DFT results

Hf2Al4C5 (R-3m) by DFT-r2SCAN -> unscreened intraband plasma energy 2.35 eV, smallest principal value of unscreened ħω_p 1.08 eV, lowest plasmon energy 20.31 eV, solar-weighted absorptance of an optically thick sample 65 %, daylight transmission at 10 nm thickness 38 %, spectral width of the hyperbolic regime 0.01 eV
MnFeCoSb (F-43m) by DFT-r2SCAN -> unscreened intraband plasma energy 4.01 eV, lowest plasmon energy 20.19 eV, solar-weighted absorptance of an optically thick sample 51 %, daylight transmission at 10 nm thickness 20 %, average interband ε₂ between 800 and 2500 nm 15
Nb2CuC (P63/mmc) by DFT-r2SCAN -> unscreened intraband plasma energy 4.26 eV, smallest principal value of unscreened ħω_p 3.88 eV, lowest plasmon energy 17.98 eV, solar-weighted absorptance of an optically thick sample 45 %, daylight transmission at 10 nm thickness 26 %, spectral width of the hyperbolic regime 0.00 eV
Y2PdPt (Pmc2_1) by DFT-r2SCAN -> unscreened intraband plasma energy 3.68 eV, smallest principal value of unscreened ħω_p 3.01 eV, lowest plasmon energy 11.39 eV, plasmonic figure of merit −ε′/ε″ at 633 nm 0.07, solar-weighted absorptance of an optically thick sample 44 %, daylight transmission at 10 nm thickness 34 %
FeCo2 (Cmmm) by DFT-r2SCAN -> unscreened intraband plasma energy 7.38 eV, smallest principal value of unscreened ħω_p 7.03 eV, lowest plasmon energy 15.73 eV, plasmonic figure of merit −ε′/ε″ at 633 nm 0.06, solar-weighted absorptance of an optically thick sample 33 %, daylight transmission at 10 nm thickness 25 %
Cu3Au-type Mn3Ge by DFT-r2SCAN -> unscreened intraband plasma energy 2.09 eV, lowest plasmon energy 17.47 eV, solar-weighted absorptance of an optically thick sample 42 %, daylight transmission at 10 nm thickness 20 %, average interband ε₂ between 800 and 2500 nm 46
Sc6Rh5Ag (Immm) by DFT-r2SCAN -> unscreened intraband plasma energy 4.25 eV, smallest principal value of unscreened ħω_p 3.50 eV, lowest plasmon energy 11.07 eV, plasmonic figure of merit −ε′/ε″ at 633 nm 0.51, solar-weighted absorptance of an optically thick sample 40 %, daylight transmission at 10 nm thickness 48 %
Fe3Ir (P4/mmm) by DFT-r2SCAN -> unscreened intraband plasma energy 5.46 eV, lowest plasmon energy 15.28 eV, solar-weighted absorptance of an optically thick sample 39 %, daylight transmission at 10 nm thickness 21 %, spectral width of the hyperbolic regime 0.00 eV, average interband ε₂ between 800 and 2500 nm 35
TiNbWZn (P4mm) by DFT-r2SCAN -> unscreened intraband plasma energy 3.89 eV, smallest principal value of unscreened ħω_p 3.55 eV, lowest plasmon energy 20.20 eV, solar-weighted absorptance of an optically thick sample 42 %, daylight transmission at 10 nm thickness 19 %, spectral width of the hyperbolic regime 0.00 eV
FeNi2GaN (P4/mmm) by DFT-r2SCAN -> unscreened intraband plasma energy 2.83 eV, smallest principal value of unscreened ħω_p 2.76 eV, lowest plasmon energy 15.93 eV, solar-weighted absorptance of an optically thick sample 52 %, daylight transmission at 10 nm thickness 33 %, spectral width of the hyperbolic regime 0.00 eV
Hf3V8W (P3m1) by DFT-r2SCAN -> unscreened intraband plasma energy 2.42 eV, smallest principal value of unscreened ħω_p 2.19 eV, lowest plasmon energy 19.78 eV, plasmonic figure of merit −ε′/ε″ at 633 nm 0.06, solar-weighted absorptance of an optically thick sample 36 %, daylight transmission at 10 nm thickness 13 %
Zr2Pt (Pnma) by DFT-r2SCAN -> unscreened intraband plasma energy 2.02 eV, smallest principal value of unscreened ħω_p 1.56 eV, lowest plasmon energy 14.61 eV, solar-weighted absorptance of an optically thick sample 45 %, daylight transmission at 10 nm thickness 25 %, spectral width of the hyperbolic regime 0.00 eV
Sr2Ru2As2N (C2/m) by DFT-r2SCAN -> unscreened intraband plasma energy 2.71 eV, smallest principal value of unscreened ħω_p 1.42 eV, lowest plasmon energy 15.44 eV, solar-weighted absorptance of an optically thick sample 52 %, daylight transmission at 10 nm thickness 35 %, spectral width of the hyperbolic regime 0.00 eV
SrPd2ZnAl (I-4m2) by DFT-r2SCAN -> unscreened intraband plasma energy 5.78 eV, smallest principal value of unscreened ħω_p 4.63 eV, lowest plasmon energy 11.61 eV, plasmonic figure of merit −ε′/ε″ at 633 nm 1.4, solar-weighted absorptance of an optically thick sample 28 %, daylight transmission at 10 nm thickness 41 %
YRuSn2 (Cmcm) by DFT-r2SCAN -> unscreened intraband plasma energy 3.46 eV, smallest principal value of unscreened ħω_p 2.46 eV, lowest plasmon energy 15.72 eV, solar-weighted absorptance of an optically thick sample 49 %, daylight transmission at 10 nm thickness 24 %, spectral width of the hyperbolic regime 0.00 eV
MoMn4Al (F-43m) by DFT-r2SCAN -> unscreened intraband plasma energy 2.36 eV, lowest plasmon energy 18.91 eV, solar-weighted absorptance of an optically thick sample 40 %, daylight transmission at 10 nm thickness 15 %, average interband ε₂ between 800 and 2500 nm 48